DFT results

| Formula | Space group | System | Functional | Largest local spin magnetic moment μ_spin [Bohr magnetons] |
|---|---|---|---|---|
| monoclinic Mn2CdHgS3Se | Pm, monoclinic | with the lattice vectors of Zn2CdHgS3Se | r2SCAN | 4.350 |